Calculated properties

Within detailed balance with unit sticking on optB88-vdW//rev-vdW-DF2, the MoF6–MoSi2(110) adsorption system (tetragonal substrate, molybdenum/silicon surface termination) (remark: the same calculation in rev-vdW-DF2 missed its lab check on binding energies) is found to have a log10(k_des/s⁻¹) at 200 °C of -7.5, a log10(k_des/s⁻¹) at 300 °C of -3.6 and a log10(k_des/s⁻¹) at 400 °C of -0.9.

Mo((CH3)3CN)2(N(CH3)2)2 adsorbed on Si-terminated Mo3Si(110) was studied in detailed balance with unit sticking on r2SCAN+rVV10//rev-vdW-DF2 (remark: the same calculation in rev-vdW-DF2 missed its lab check on binding energies), where its log10(k_des/s⁻¹) at 200 °C equals -11.0, its log10(k_des/s⁻¹) at 300 °C equals -4.9 and its log10(k_des/s⁻¹) at 400 °C equals -0.7.

Within detailed balance with unit sticking on r2SCAN+rVV10//rev-vdW-DF2, cyclo[CH(SiI3)CHCHCHCH](ads) on NbSi2(10-12), Si-terminated (remark: the same calculation in rev-vdW-DF2 missed its lab check on binding energies) is found to have a log10(k_des/s⁻¹) at 200 °C of 2.3, a log10(k_des/s⁻¹) at 300 °C of 5.4 and a log10(k_des/s⁻¹) at 400 °C of 7.5.

AlH2(N(CH3)2) adsorbed on the Mo(110) surface was studied in detailed balance with unit sticking on rev-vdW-DF2 (remark: this method missed its lab check on binding energies), where its log10(k_des/s⁻¹) at 200 °C equals -15.2, its log10(k_des/s⁻¹) at 300 °C equals -9.5 and its log10(k_des/s⁻¹) at 400 °C equals -5.4.

N2 on the mixed cobalt/silicon-terminated CoSi (100) surface was studied in detailed balance with unit sticking on optB88-vdW//rev-vdW-DF2 (remark: the same calculation in rev-vdW-DF2 missed its lab check on binding energies), where its log10(k_des/s⁻¹) at 200 °C equals 5.6, its log10(k_des/s⁻¹) at 300 °C equals 7.2 and its log10(k_des/s⁻¹) at 400 °C equals 8.4.

H2O2/Ir(111) was studied in detailed balance with unit sticking on r2SCAN+rVV10//rev-vdW-DF2 (remark: the same calculation in rev-vdW-DF2 missed its lab check on binding energies), where its log10(k_des/s⁻¹) at 200 °C equals 7.1, its log10(k_des/s⁻¹) at 300 °C equals 8.6 and its log10(k_des/s⁻¹) at 400 °C equals 9.5.

Within detailed balance with unit sticking on optB88-vdW//rev-vdW-DF2, CH3OH adsorbed on (10-11)-oriented ε-TaN terminated by nitrogen atoms (remark: the same calculation in rev-vdW-DF2 missed its lab check on binding energies) is found to have a log10(k_des/s⁻¹) at 200 °C of 0.7, a log10(k_des/s⁻¹) at 300 °C of 3.3 and a log10(k_des/s⁻¹) at 400 °C of 5.2.

Si2H6 on MnP-type RhSi(011), Si-terminated, in the b < a < c axis setting was studied in detailed balance with unit sticking on optB88-vdW//rev-vdW-DF2 (remark: the same calculation in rev-vdW-DF2 missed its lab check on binding energies; some starts fell apart, so it may be short-lived), where its log10(k_des/s⁻¹) at 200 °C equals 9.3, its log10(k_des/s⁻¹) at 300 °C equals 10.7 and its log10(k_des/s⁻¹) at 400 °C equals 11.6.

TiF3 adsorbed on Al-terminated Al3Ti(110) was studied in detailed balance with unit sticking on r2SCAN+rVV10//rev-vdW-DF2 (remark: the same calculation in rev-vdW-DF2 missed its lab check on binding energies; may include the slab's own magnetism), where its log10(k_des/s⁻¹) at 200 °C equals -10.6, its log10(k_des/s⁻¹) at 300 °C equals -5.6 and its log10(k_des/s⁻¹) at 400 °C equals -2.1.

Al(Me-amd)(CH3)2 on RhAl(110) terminated by both Al and Rh (Me-amd: N,N'-dimethylacetamidinate) was studied in detailed balance with unit sticking on r2SCAN+rVV10//rev-vdW-DF2 (remark: the same calculation in rev-vdW-DF2 missed its lab check on binding energies), where its log10(k_des/s⁻¹) at 200 °C equals 1.8, its log10(k_des/s⁻¹) at 300 °C equals 5.1 and its log10(k_des/s⁻¹) at 400 °C equals 7.5.

Al(N(CH3)2)F2* on Al/Ir-terminated IrAl(110) was studied in detailed balance with unit sticking on r2SCAN+rVV10//rev-vdW-DF2 (remark: the same calculation in rev-vdW-DF2 missed its lab check on binding energies), where its log10(k_des/s⁻¹) at 200 °C equals -11.5, its log10(k_des/s⁻¹) at 300 °C equals -6.3 and its log10(k_des/s⁻¹) at 400 °C equals -2.7.

Al(CH3)2I/Cu(111) was studied in detailed balance with unit sticking on optB88-vdW//rev-vdW-DF2 (remark: the same calculation in rev-vdW-DF2 missed its lab check on binding energies), where its log10(k_des/s⁻¹) at 200 °C equals -0.1, its log10(k_des/s⁻¹) at 300 °C equals 2.8 and its log10(k_des/s⁻¹) at 400 °C equals 4.9.

the SiCl2F2–TiSi2(131) adsorption system (Strukturbericht C54 substrate, Si/Ti termination, Miller indices in the a < b < c setting) was studied in detailed balance with unit sticking on optB88-vdW//rev-vdW-DF2 (remark: the same calculation in rev-vdW-DF2 missed its lab check on binding energies), where its log10(k_des/s⁻¹) at 200 °C equals 8.8, its log10(k_des/s⁻¹) at 300 °C equals 10.0 and its log10(k_des/s⁻¹) at 400 °C equals 10.9.

Within detailed balance with unit sticking on r2SCAN+rVV10//rev-vdW-DF2, CH3I adsorbed on the Si-terminated TaSi2(10-12) surface (remark: the same calculation in rev-vdW-DF2 missed its lab check on binding energies) is found to have a log10(k_des/s⁻¹) at 200 °C of 9.0, a log10(k_des/s⁻¹) at 300 °C of 10.0 and a log10(k_des/s⁻¹) at 400 °C of 10.7.

adsorbed Zn atom on Rh(111) was studied in detailed balance with unit sticking on r2SCAN+rVV10//rev-vdW-DF2 (remark: the same calculation in rev-vdW-DF2 missed its lab check on binding energies; the slab's lower magnetic state isn't used), where its log10(k_des/s⁻¹) at 200 °C equals -8.3, its log10(k_des/s⁻¹) at 300 °C equals -4.5 and its log10(k_des/s⁻¹) at 400 °C equals -1.8.

Within detailed balance with unit sticking on r2SCAN+rVV10//rev-vdW-DF2, Al(N(CH3)2)3 adsorbed on Al-terminated θ-CuAl2(001) (remark: the same calculation in rev-vdW-DF2 missed its lab check on binding energies) is found to have a log10(k_des/s⁻¹) at 200 °C of -11.1, a log10(k_des/s⁻¹) at 300 °C of -5.8 and a log10(k_des/s⁻¹) at 400 °C of -2.2.